[DFT (r2SCAN)] RuSi [Pm-3m], in shear on (001) along [100], other stresses relaxed (remark: past the first instability in r2SCAN): bond distance r_Ru–Si (bond with the largest elongation, shear strain 14%) = 2.660 angstrom, bond distance r_Ru–Si (bond with the largest elongation, shear strain 17.5%) = 2.700 angstrom, bond distance r_Ru–Si (bond with the largest elongation, shear strain 21%) = 2.741 angstrom, bond distance r_Ru–Si (bond with the largest elongation, shear strain 24.5%) = 2.785 angstrom, bond distance r_Ru–Si (bond with the largest elongation, shear strain 28%) = 2.829 angstrom, bond distance r_Ru–Si (bond with the largest elongation, shear strain 31.5%) = 2.875 angstrom